With Boltzmann equation in r2SCAN+U, with Sc's mass set to 114.8, we obtain for ScAlMoO6 (P321) (temperature: 300, mass of: Sc, mass: 114.8) a directionally averaged κ_L at 300 K from the r2SCAN+U phonon BTE with one element's mass altered of 3.54 W m-1 K-1, a directionally averaged lattice thermal conductivity of the isotopically pure crystal at 300 K from the Boltzmann transport equation using r²SCAN+U, with an altered atomic mass for one element of 3.57 W m-1 K-1, a r2SCAN+U BTE mode-averaged phonon linewidth normalized by frequency at 300 K with mass substitution on one element of 2.9 %, an off-diagonal fraction of the phonon thermal conductivity at 300 K in an r2SCAN+U BTE calculation with the mass of one atomic species changed of 18 %, a 4ph share of the total scattering rate of heat-carrying phonons at 300 K (r2SCAN+U phonon BTE, mass substitution on one element) of 6 % and a Λ_50 at 300 K (phonon BTE, r2SCAN+U, mass of one element changed) of 53 nm.